Au2ZnGeS4 in I-42m, on the lattice of Ag2ZnGeS4 by DFT-HSE06 → computed Eg 0.69 eV
rhombohedral NaYIn2Br6 in R3, rhombohedral by DFT-r2SCAN → computed Eg 3.69 eV
orthorhombic MgCdZn2Se4 in Amm2, orthorhombic by DFT-HSE06 → computed Eg 2.27 eV
tetragonal silver gallium telluride (AgGaTe2) in I-42d, tetragonal by DFT-HSE06 → computed Eg 1.19 eV; vs experimental value: band gap = 1.32 eV (chalcopyrite, 300 K)
rhombohedral GaAlB3N5 in R3m, rhombohedral, at 20 GPa by DFT-PBEsol → computed Eg 1.92 eV
Sr2CaS3 in P-3m1 by DFT-HSE06 → computed Eg 3.42 eV
rhombohedral Na3PSe3S in R3m, rhombohedral by DFT-PBEsol → computed Eg 1.16 eV
tetragonal LaMo2Si2C in P4/mmm, tetragonal, +2.4% uniaxial strain along [110], other dimensions held by DFT-r2SCAN → computed Eg 0.00 eV
tetragonal ZrRu4Al3 in P4/mmm, tetragonal by PBEsol+DMFT → computed Eg 0.00 eV
tetragonal Rh5Au in P4/mmm, tetragonal by DFT-r2SCAN → computed Eg 0.00 eV
monoclinic VNi in P21/m, monoclinic, +1.6% uniaxial strain along [010], other dimensions held by HSE12s → computed Eg 0.00 eV
Hg2SiS4 in I-4 by DFT-r2SCAN → computed Eg 1.56 eV